DFT results

Calculations on the Zr2In3 (210) surface (space group P4/m) with r2SCAN+rVV10 yield a specific surface energy of 1.46 J m⁻². With HSE06 with spin-orbit coupling where it matters, at 300 K, we obtain for Cd5SeS4 (space group R3m) a HSE06 density-of-states hole mass mdh of 0.90 mₑ. Calculations on Sc2HfSe4 (space group Cmmm) with GGA-PBEsol yield a K0 of 69 GPa. With HSEsol, we obtain for Mg8Cd23SnSe32 (space group P-42m) a volume of 27.6 Å3/atom. With r²SCAN, we obtain for Rb2Zn3S4 (space group Ibam) a calculated Eg^dir of 3.29 eV. Calculations on the Sc4GeN3 (10-10) surface (space group P63/mmc) with r²SCAN yield an adsorption energy of intact H2 (r²SCAN) of -0.16 eV. With r²SCAN, we obtain for the Na2NiO3 (130) surface (space group C2/m) (no spin) a specific surface energy of 1.01 J m⁻². Calculations on L21 Co2MnSn with r²SCAN yield a formation energy E_f of the most favorable swap defect between two different elements of 0.79 eV. With r²SCAN, we obtain for CuMg5O6 (space group C2/m) a K0 of 166 GPa. Experiment gives TiC (Fm-3m) a density of 4.9 g/cm³ (whisker) and a cohesive energy of 1370 kJ/mol (B1). With r²SCAN, we obtain for B1 TiC a mass per unit volume of 4.91 g/cc, an energy above the convex hull of competing phases of -48 meV per atom, a cohesive energy of the solid of 7.13 eV per atom and a density of states at the Fermi level of 0.12 per eV per atom. Calculations on interstitial Cl (Cl_i) in In3GaO6 (space group Ia-3) with r2SCAN, against HSE06's band edges yield a donor CTL below the CB minimum of 1.14 eV, an acceptor ionization energy ΔEA from the valence band edge of 2.09 eV and a deepest defect energy level (above the VBM or below the CBM, whichever is closer) of 1.14 eV. With HSE06, we obtain for Ga4GeSb2Se (space group I-4) a calculated Eg^dir of 0.82 eV and a bandgap calculated with spin–orbit coupling (SOC) of 0.65 eV.